First-principles data

A S-for-Br substitution (S_Br) in KRbBrI (R3m, No. 160) (on 1 of 7 sublattice sites) was studied in vdW-DF-C09, where its net spin magnetic moment per cell equals 1 Bohr magnetons and its maximum spin magnetic moment on a single atom equals 0.850 Bohr magnetons.